According to r²SCAN+rVV10 with HSE06 band edges, WSe2 (0001) on top of AgScSe2 (10-10) has a valence band offset Ev(WSe2) − Ev(AgScSe2) of 0.590 eV and a conduction band offset Ec(WSe2) − Ec(AgScSe2) of 0.655 eV.